{"compound": "decomposition of adsorbed HN(CH3)2 to adsorbed N(CH3)2 and adsorbed H on the nitrogen-terminated (10-11) face of ε-TaN", "method": "r2SCAN+rVV10//rev-vdW-DF2", "remark": "not checked against measurements", "reaction energy with each species adsorbed separately [eV]": -0.93}